DFT results

Formula	Space group	System	Functional	Formation energy [eV]
Rb₄HCl₂Br	#10	point defect V_Rb (q = 0) (next to 2 Br, 3 Cl and 1 H), vs. pure elements, 32 atoms/cell	DFT (r2SCAN)	3.69
Ga₅Al₃AsSb₇	#25	point defect Ga_Al (q = 0) (site 3 of 3), vs. pure elements, 32 atoms/cell	r²SCAN+D4	0.22